First-principles data

| Formula | Space group | System | Functional | Remark | Formation energy per atom [eV/atom] |
|---|---|---|---|---|---|
| MoReS3Te | P3m1 | - | DFT-LDA | doubtful: it includes the strain energy of another functional's geometry | -0.5 |
| Pb2HfTiO6 | P4mm | started as Cm | GGA-PBE | - | -2.5 |